First-principles data

| Crystal | Symmetry | Case | Functional | Remark | Result |
|---|---|---|---|---|---|
| RuNiSi | - | (001) film, about 10 Å thick (on the ordered crystal's own axes), with Pd for the outermost Ni | HSE | - | density of states N(E) averaged over approximately E_F ± 0.2 eV 0.461 states/eV per atom |
| CoAuCuSn3(10-10) slab | P-3m1 | film thickness 3.5 Å | GGA-PBEsol | - | work function φ 4.46 eV |
| Ag4Al5(100) slab | I4/mmm | film thickness 4.3 Å | HSE | - | computed band-gap energy 0.00 eV |
| HfPt8 | I4/mmm | neutral vacant platinum site (VPt) (next to 2 Hf and 10 Pt), Pt-rich limit, 27-atom supercell | r2SCAN-L | doubtful: it includes the strain energy of another functional's geometry | E_f 0.76 eV |
| Zr3NbCu2 | P4/mmm | - | PET-MAD-S 1.6 (machine-learned potential) | without LO-TO splitting | maximum zone-center phonon frequency (no LO-TO splitting) 218 cm-1 |
| Sr3HfFe2O9 | P-3m1 | iron-site ruthenium (RuFe), 1 of 6 replaced | r²SCAN | doubtful: the cells may differ in a second way, such as a distortion that only some of them made, so their differences needn't come from the stated change | computed energy of the lowest unoccupied state relative to the highest occupied state 0.492 eV |
| CoCr2Te4 | C2/m | (110) surface, 11.2 Å film | GGA-PBEsol | - | total magnetic moment per atom 0.88 μB per atom |
| Pt7Ag2(0001) slab | P-31m | film thickness 13.8 Å | r²SCAN | - | surface energy γ 1.37 J/m2 |